4H-silicon carbide, F–P defect pair (Fᵢ–P_C), 4H polytype, charge 0, on the C site with 4 Si at 1.88 to 1.90 Å / DFT (r2SCAN) (remark: such values missed their lab check) / initial-state ΔE_B(C 1s) w.r.t. perfect crystal (avg. of 2 atoms at r = 2.6 Å from defect center, lower-valued of 2 site types at this r): -0.32 eV / average initial-state C 1s core-level shift (CLS, binding-energy scale) from pristine bulk for 2 atoms in the shell 2.6 Å from the defect center, higher in value of the shell's 2 environments: -0.14 eV / C 1s initial-state CLS (binding-energy scale, perfect-crystal reference) of one atom at a distance of 3.4 Å from the defect centre: -0.48 eV / ΔE_B(C 1s) relative to the perfect crystal (initial state, mean of 2 atoms 3.9 Å from the defect centre): 0.16 eV / C 1s initial-state CLS (binding-energy scale, perfect-crystal reference) of one atom at a distance of 4.5 Å from the defect centre: -0.20 eV
diamond (carbon), Al–vacancy pair (v_C–Al_C), charge -3 / DFT (r2SCAN) (remark: such values missed their lab check) / ΔE_B(C 1s) relative to the perfect crystal (initial state, mean of 6 atoms 2.0 Å from the defect centre): -4.89 eV / ΔE_B(C 1s) relative to the perfect crystal (initial state, mean of 9 atoms 2.7 Å from the defect centre): -2.55 eV